compound	symmetry	theory	result
Cs4Ag2BiSb	Amm2	r2SCAN+rVV10	m_e*[001] 0.43 m0; electron effective mass along the a axis 0.44 m0; b-axis electron effective mass 0.58 m0
monoclinic RuKRbBr₆	#5	r2SCAN+rVV10	effective hole mass parallel to a 22 m0
monoclinic C₄H₉NO	#14	r2SCAN+rVV10	C46 3.9 GPa
tetragonal SnZn₂La₂	#127	DFT (r2SCAN)	energy width ΔE of the hyperbolic window 0.00 eV; absorptive part ε_2 of the interband dielectric function averaged from 800 to 2500 nm 37
Tm2Mo3Si4	P21/c	DFT (r2SCAN)	volume per atom 16.4 Å³/atom
cubic TlMgGd₂	#225	DFT (r2SCAN)	σ_abs/V for a small spherical nanoparticle in water at λ = 400–700 nm 16 μm²/μm³; σ_abs/V for a small spherical nanoparticle in water at λ = 700–1350 nm 4.6 μm²/μm³
orthorhombic EuLi₂Ge	#59	DFT (r2SCAN)	theoretical energy gap 0.00 eV
Y6BSe3S2	C2/m	DFT (r2SCAN)	σ_abs/V for a small spherical nanoparticle in water at λ = 400–700 nm 21 μm²/μm³; σ_abs/V for a small spherical nanoparticle in water at λ = 700–1350 nm 17 μm²/μm³
tetragonal Ga₄Zn₃MgSr₂	#115	DFT (r2SCAN)	volume per atom 21.0 Å³/atom
cubic PtPdZrSc	#216	DFT (r2SCAN)	σ_abs/V for a small spherical nanoparticle in water at λ = 400–700 nm 28 μm²/μm³; σ_abs/V for a small spherical nanoparticle in water at λ = 700–1350 nm 6.1 μm²/μm³
tetragonal AlMgSc₆	#123	DFT (r2SCAN)	avg. Bader vol. (Sc) 19.6 Å3; avg. Bader vol. (Mg) 29.9 Å3; avg. Bader vol. (Al) 37.8 Å3
triclinic C₁₇H₁₂N₂O	#2	r2SCAN+rVV10	hole mass m_h at 2° off the b-axis 10 m0; hole effective mass at 15° from the a axis 13 m0
Ag4Mo5O17	P-1	DFT (r2SCAN)	Mo–O nearest-neighbor distance 1.72 Å; Ag–O nearest-neighbor distance 2.16 Å
tetragonal BiSn₄In₄	#139	DFT (r2SCAN)	σ_abs/V for a small spherical nanoparticle in water at λ = 400–700 nm 4.6 μm²/μm³; σ_abs/V for a small spherical nanoparticle in water at λ = 700–1350 nm 1.4 μm²/μm³
triclinic C₇H₅NOS	#2	r2SCAN+rVV10	hole effective mass at 5° from the normal to the bc plane 4.2 m0; effective mass of holes in the [011] direction 9.8 m0; hole mass 24° off [011̄] 23 m0
orthorhombic CoCaTe₂O₈	#65	r2SCAN+U shifted to the HSE06 gap	index of refraction for a-polarized light (589 nm) 2.16; index of refraction for b-polarized light (589 nm) 1.96; real part of the refractive index for E ∥ c at 589 nm 2.13